First-principles data

[HSE06-D3(BJ)//r2SCAN+rVV10] a-Si₂N₂O with coverages of 1.7 nm⁻² for NH₂, 3.4 nm⁻² for OH and 3.4 nm⁻² for NH, etch step (*O)Si(OH)3 + H2O(g) → *OH + Si(OH)4(g) (H2O breaking the last Si-O back bond; once the site has reacted with 2 H2O), surface Si with pre-reaction bonds to O of 1.62, 1.62, 1.63 and 1.63 Å, of which the 1.62 Å one breaks, lateral cell area 1.18 nm² (remark: not checked against measurements; its edge-sharing tetrahedra may be unusually reactive; one patch of a glass that a learned potential made; one site of one small amorphous model; the surface is metastable, as it has a lower form): ΔE (separated reactants → separated products) = 0.95 eV, relative energy of the adsorbed product state (separated reactants = 0) = -0.14 eV, energy required to desorb the volatile reaction product = 1.09 eV